Relaxed structures from a DFT study of Sn at the coincidence interface of Ir(111) with N-terminated TiN(111)

They can include metastable forms and reference structures, such as a clean host or a free molecule. Learned potentials proposed many of the starting structures, and made any amorphous part.

A slab (Ir93N52SnTi39), relaxed in r2SCAN with the first 42 atoms held:
185
Lattice="10.8748 0 0 -5.4374 9.4178 0 0 0 32.82" pbc="T T F"
Ti 7.55 0.943 12.436
Ti 2.505 2.425 12.401
Ti 5.468 3.04 12.425
Ti 3.389 5.272 12.439
Ti 1.255 7.512 12.445
Ti 4.16 8.182 12.442
Ti -3.866 8.955 12.449
Ti 4.538 0.226 12.466
Ti -0.409 1.743 12.467
Ti 8.428 3.881 12.514
Ti 0.479 4.67 12.451
Ti 6.262 5.952 12.511
Ti -1.74 6.808 12.533
N 2.851 0.74 13.329
N 0.884 2.955 13.33
N 3.794 3.553 13.324
N 10.812 0.065 13.394
N 5.825 1.366 13.387
N 6.695 4.219 13.409
N -1.159 5.136 13.415
N 1.765 5.807 13.392
N 4.616 6.474 13.442
N -3.465 7.292 13.416
N -0.461 7.974 13.44
N 8.801 2.199 13.454
N 2.506 8.688 13.609
Ir -0.15 0.739 15.307
Ir 2.589 0.84 15.314
Ir 7.947 0.832 15.347
Ir 5.299 0.951 15.302
Ir -1.645 3.09 15.284
Ir 1.109 3.146 15.314
Ir 3.842 3.274 15.309
Ir 6.533 3.368 15.304
Ir -0.319 5.431 15.304
Ir 2.393 5.567 15.305
Ir 5.172 5.687 15.282
Ir -4.112 7.881 15.308
Ir -1.414 7.909 15.284
Ir 1.184 7.924 15.351
Ir 3.858 7.929 15.352
Ir -2.922 5.562 15.462
Sn 4.188 1.922 4.886
N 0.013 0.005 6.497
N 3.002 0.785 6.453
N 5.767 1.468 6.457
N 8.77 2.178 6.5
N 0.849 2.892 6.486
N 3.795 3.52 6.452
N 6.689 4.334 6.497
N -1.255 5.07 6.509
N 1.678 5.777 6.496
N 4.611 6.502 6.499
N -3.332 7.248 6.505
N -0.42 7.973 6.496
N 2.5 8.694 6.495
Ti 1.258 1.211 7.243
Ti 2.095 4.093 7.242
Ti 9.201 0.483 7.253
Ti 7.104 2.659 7.259
Ti -0.845 3.377 7.265
Ti 5.028 4.828 7.255
Ti -2.922 5.556 7.274
Ti 0.008 6.262 7.267
Ti 2.935 6.997 7.251
Ti 5.866 7.73 7.26
Ti -2.078 8.444 7.262
Ti 0.837 9.16 7.257
Ti 4.191 1.921 7.631
N 4.596 0.228 8.78
N 7.517 0.964 8.761
N -0.416 1.691 8.755
N 2.509 2.411 8.776
N 5.447 3.133 8.783
N 8.369 3.862 8.775
N 0.417 4.594 8.763
N 3.356 5.292 8.751
N 6.278 6.029 8.775
N -1.685 6.757 8.78
N 1.255 7.487 8.759
N 4.182 8.205 8.76
N -3.755 8.934 8.764
Ti 10.834 0.021 9.908
Ti 2.89 0.677 9.94
Ti 8.771 2.169 9.924
Ti 0.845 2.908 9.882
Ti 3.772 3.66 9.931
Ti 6.684 4.31 9.925
Ti -1.254 5.079 9.928
Ti 1.696 5.822 9.902
Ti 4.613 6.548 9.918
Ti -3.365 7.222 9.925
Ti -0.411 7.969 9.933
Ti 2.516 8.685 9.914
Ti 5.885 1.393 9.96
N 9.197 0.479 11.133
N 1.231 1.212 11.091
N 4.181 1.913 11.096
N 7.126 2.637 11.13
N -0.848 3.386 11.112
N 2.096 4.117 11.086
N 5.03 4.83 11.117
N 0.017 6.279 11.123
N 2.931 7.008 11.13
N 5.835 7.728 11.12
N -2.105 8.436 11.127
N 0.846 9.156 11.149
N -2.921 5.558 11.153
Ir 1.196 0.067 17.503
Ir 3.901 0.079 17.517
Ir 6.59 0.082 17.528
Ir 9.326 0.065 17.526
Ir -0.204 2.394 17.505
Ir 2.517 2.421 17.495
Ir 7.919 2.41 17.498
Ir 5.213 2.456 17.502
Ir -1.57 4.728 17.541
Ir 1.134 4.746 17.504
Ir 3.848 4.791 17.509
Ir 6.552 4.806 17.538
Ir -2.876 7.148 17.547
Ir -0.175 7.114 17.514
Ir 2.507 7.118 17.531
Ir 5.238 7.163 17.499
Ir 1.156 1.637 19.725
Ir 3.873 1.646 19.742
Ir 6.591 1.646 19.716
Ir 9.309 1.633 19.723
Ir -0.21 3.987 19.728
Ir 2.51 3.988 19.735
Ir 5.235 3.997 19.744
Ir 7.948 3.989 19.732
Ir -1.568 6.343 19.749
Ir 1.158 6.339 19.734
Ir 6.588 6.345 19.732
Ir 3.871 6.351 19.734
Ir -2.92 8.693 19.741
Ir -0.189 8.708 19.742
Ir 2.519 8.699 19.721
Ir 5.239 8.7 19.714
Ir -4.277 7.921 21.948
Ir -0.209 0.853 21.95
Ir 2.512 0.861 21.963
Ir 5.243 0.852 21.958
Ir 7.955 0.852 21.954
Ir -1.569 3.203 21.957
Ir 1.163 3.205 21.956
Ir 3.874 3.2 21.972
Ir 6.58 3.211 21.953
Ir -0.2 5.549 21.963
Ir -2.922 5.56 21.962
Ir 2.514 5.569 21.967
Ir 5.235 5.563 21.972
Ir -1.564 7.911 21.977
Ir 1.165 7.92 21.963
Ir 3.878 7.909 21.953
Ir 1.133 0.066 24.147
Ir 3.891 0.07 24.146
Ir 1.175 4.785 24.148
Ir -2.926 7.131 24.139
Ir -0.191 7.141 24.143
Ir 6.608 0.078 24.161
Ir 9.313 0.073 24.175
Ir -0.237 2.405 24.189
Ir 2.531 2.431 24.16
Ir 7.952 2.421 24.18
Ir 5.228 2.466 24.197
Ir -1.579 4.758 24.153
Ir 3.88 4.781 24.2
Ir 6.541 4.773 24.198
Ir 2.55 7.108 24.193
Ir 5.207 7.093 24.191
Ir 1.175 1.601 26.3
Ir 3.845 1.605 26.306
Ir 6.617 1.669 26.287
Ir 2.385 3.917 26.294
Ir -0.227 4.028 26.3
Ir 7.924 3.959 26.29
Ir -1.549 6.346 26.325
Ir 1.113 6.338 26.304
Ir 6.707 6.416 26.293
Ir -2.915 8.711 26.328
Ir -0.168 8.72 26.328
Ir 2.555 8.706 26.286
Ir 5.191 8.694 26.289
